Compound; Space group; Method; Remark; Result; measured
indium oxyhydroxide (InO(OH)); Pmn21; DFT (r2SCAN); -; "high-frequency dielectric constant ε∞ 3.85; ionic dielectric constant 6.46; n 1.96; double refraction 0.017; below-gap reflectance 0.105; electronic polarizability 4.67 Å³ per formula unit"; -
ScSnNbO6; P42nm; hybrid DFT (HSE06); -; "high-frequency dielectric constant ε∞ 4.47; n 2.11; double refraction 0.120; below-gap reflectance 0.128; electronic polarizability 13.8 Å³ per formula unit"; -
SrGeS3; C2/m; r2SCAN and r2SCAN+rVV10; -; "high-frequency dielectric constant ε∞ 5.08; ionic dielectric constant 5.97; n 2.25; double refraction 0.198; below-gap reflectance 0.149; electronic polarizability 16.5 Å³ per formula unit"; -
scandium(III) oxide (Sc2O3); R-3c; DFT (r2SCAN); -; "high-frequency dielectric constant ε∞ 4.39; ionic dielectric constant 14.6; n 2.10; double refraction 0.073; below-gap reflectance 0.125; electronic polarizability 7.39 Å³ per formula unit"; "Sc2O3 (Ia-3): electronic permittivity = 4 (from n squared); Sc2O3 (cubic, Ia-3): refractive index = 1.9943 (at 589 nm)"
CaCr2F10; C2; hybrid DFT (HSE06); -; "high-frequency dielectric constant ε∞ 2.23; n 1.49; double refraction 0.039; below-gap reflectance 0.039; electronic polarizability 13.3 Å³ per formula unit"; -
alpha-Mg2V2O7; P21/c; hybrid DFT (HSE06); -; "high-frequency dielectric constant ε∞ 3.42; n 1.85; double refraction 0.103; below-gap reflectance 0.089; electronic polarizability 13.7 Å³ per formula unit"; -
Cu2TiF8; C2/m; r2SCAN and HSE06; -; "high-frequency dielectric constant ε∞ 2.57; ionic dielectric constant 5.69; n 1.60; double refraction 0.081; below-gap reflectance 0.053; electronic polarizability 10.6 Å³ per formula unit"; -
aluminum nitride (AlN); F-43m; hybrid DFT (HSE06); -; "high-frequency dielectric constant ε∞ 4.20; n 2.05; double refraction 0.000; below-gap reflectance 0.118; electronic polarizability 2.57 Å³ per formula unit"; "electronic permittivity = 4.2 (zinc blende); AlN (P63mc): refractive index = 2.15 (at 413.3 nm)"
Ni2P2O7; C2/m; r2SCAN+U and HSE06; -; "high-frequency dielectric constant ε∞ 3.10; ionic dielectric constant 5.10; n 1.76; double refraction 0.026; below-gap reflectance 0.076; electronic polarizability 11.4 Å³ per formula unit"; -
BaMgPF; P4/nmm; DFT (r2SCAN); -; "high-frequency dielectric constant ε∞ 5.08; ionic dielectric constant 8.17; n 2.25; double refraction 0.283; below-gap reflectance 0.148; electronic polarizability 12.2 Å³ per formula unit"; -
Sr3AlSbO7; I4mm; hybrid DFT (HSE06); -; "high-frequency dielectric constant ε∞ 3.49; n 1.87; double refraction 0.019; below-gap reflectance 0.092; electronic polarizability 17.1 Å³ per formula unit"; -
La4SeS5; Immm; r2SCAN and r2SCAN+rVV10; -; "high-frequency dielectric constant ε∞ 5.94; ionic dielectric constant 11.8; n 2.44; double refraction 0.006; below-gap reflectance 0.175; electronic polarizability 42.7 Å³ per formula unit"; -
AgBi2CuO2Se2; P-4m2; DFT (r2SCAN); has imaginary modes; "high-frequency dielectric constant ε∞ 11.8; n 3.44; double refraction 0.205; below-gap reflectance 0.302; electronic polarizability 27.3 Å³ per formula unit; maximum polar-mode LO frequency ωLO 491 cm⁻¹"; -
La2SnS5; Pbam; DFT (r2SCAN); -; "high-frequency dielectric constant ε∞ 9.84; ionic dielectric constant 14.7; n 3.14; double refraction 0.218; below-gap reflectance 0.267; electronic polarizability 32.5 Å³ per formula unit"; -
Na2Ba2UO2S4; P-1; DFT (r2SCAN); -; "high-frequency dielectric constant ε∞ 4.71; ionic dielectric constant 8.13; n 2.17; double refraction 0.306; below-gap reflectance 0.136; electronic polarizability 34.0 Å³ per formula unit"; -
Ca2CuZn2P3; P63/mmc; DFT (r2SCAN); -; "high-frequency dielectric constant ε∞ 10.3; ionic dielectric constant 7.36; n 3.21; double refraction 0.189; below-gap reflectance 0.275; electronic polarizability 27.0 Å³ per formula unit"; -
CaY2MoO6; P1; hybrid DFT (HSE06); -; "high-frequency dielectric constant ε∞ 4.00; n 2.00; double refraction 0.080; below-gap reflectance 0.111; electronic polarizability 16.3 Å³ per formula unit"; -
Zn4SeS3; R3m; DFT (r2SCAN); -; "high-frequency dielectric constant ε∞ 5.67; ionic dielectric constant 3.14; n 2.38; double refraction 0.005; below-gap reflectance 0.167; electronic polarizability 23.6 Å³ per formula unit"; -
GaGeF5; Immm; hybrid DFT (HSE06); -; "high-frequency dielectric constant ε∞ 2.54; n 1.59; double refraction 0.062; below-gap reflectance 0.052; electronic polarizability 8.01 Å³ per formula unit"; -
O3-type sodium chromite; -; r2SCAN+U and HSE06; -; "high-frequency dielectric constant ε∞ 3.80; ionic dielectric constant 4.55; n 1.95; double refraction 0.334; below-gap reflectance 0.104; electronic polarizability 4.68 Å³ per formula unit"; -
AgNiCoF6; C2/c; hybrid DFT (HSE06); -; "high-frequency dielectric constant ε∞ 2.97; n 1.72; double refraction 0.063; below-gap reflectance 0.071; electronic polarizability 11.3 Å³ per formula unit"; -
Ga2Si2O7; P21/c; DFT (r2SCAN); -; "high-frequency dielectric constant ε∞ 3.03; ionic dielectric constant 5.09; n 1.74; double refraction 0.033; below-gap reflectance 0.073; electronic polarizability 11.6 Å³ per formula unit"; -
KEuPS4; Pnma; hybrid DFT (HSE06); -; "high-frequency dielectric constant ε∞ 4.00; n 2.00; double refraction 0.152; below-gap reflectance 0.111; electronic polarizability 21.0 Å³ per formula unit"; -
BaFeF5; P21/c; hybrid DFT (HSE06); -; "high-frequency dielectric constant ε∞ 2.35; n 1.53; double refraction 0.042; below-gap reflectance 0.044; electronic polarizability 7.94 Å³ per formula unit"; -
SrSeO4; P21/c; hybrid DFT (HSE06); -; "high-frequency dielectric constant ε∞ 2.77; n 1.66; double refraction 0.044; below-gap reflectance 0.062; electronic polarizability 7.74 Å³ per formula unit"; -
neodymium oxytelluride (Nd2O2Te); I4/mmm; hybrid DFT (HSE06); -; "high-frequency dielectric constant ε∞ 6.06; n 2.46; double refraction 0.252; below-gap reflectance 0.178; electronic polarizability 16.0 Å³ per formula unit"; -
ScAuGe; F-43m; DFT (r2SCAN); -; "high-frequency dielectric constant ε∞ 19.4; ionic dielectric constant 1.21; n 4.41; double refraction 0.000; below-gap reflectance 0.397; electronic polarizability 12.4 Å³ per formula unit"; -
perovskite sodium nickel fluoride; -; hybrid DFT (HSE06); -; "high-frequency dielectric constant ε∞ 2.21; n 1.49; double refraction 0.003; below-gap reflectance 0.038; electronic polarizability 3.87 Å³ per formula unit"; refractive index = 1.462 (at 589 nm)
Te2SO7; Pmn21; hybrid DFT (HSE06); -; "high-frequency dielectric constant ε∞ 3.67; n 1.92; double refraction 0.025; below-gap reflectance 0.099; electronic polarizability 16.0 Å³ per formula unit"; -
Sr2TiO3F2; P4/nmm; hybrid DFT (HSE06); -; "high-frequency dielectric constant ε∞ 3.21; n 1.79; double refraction 0.113; below-gap reflectance 0.080; electronic polarizability 11.3 Å³ per formula unit"; -
BaVF7; P21/m; DFT (r2SCAN); -; "high-frequency dielectric constant ε∞ 2.77; ionic dielectric constant 8.48; n 1.67; double refraction 0.059; below-gap reflectance 0.062; electronic polarizability 10.9 Å³ per formula unit"; -
SrLaCuTe2Se; Cmcm; r2SCAN and r2SCAN+rVV10; -; "high-frequency dielectric constant ε∞ 7.86; ionic dielectric constant 7.29; n 2.80; double refraction 0.085; below-gap reflectance 0.225; electronic polarizability 29.1 Å³ per formula unit"; -